Calculated properties

Be2 Pt1 Ru1 (P4/mmm, No. 123) | PET-OMAD-S (machine-learned potential) | volume: 10.8 Å3/atom